Computed values

compound; symmetry; method; mean distance between the beryllium site and the 4 closest atoms [Å]
HgBe3S4; Cm; DFT-PBE; 2.172
Cd3Be3S5Se; Cm; DFT-PBEsol; 2.214